Computed values

crystal, system, theory, remark, "segregation energy at the most stable site, relative to a substitutional site in bulk Cu (negative = favorable segregation) [eV]"
P at the Σ27 (115)[1-10] symmetric tilt grain boundary in fcc Cu, one solute atom per 1.00 nm², DFT-PBEsol, the same calculation in r2SCAN missed its lab check, -0.28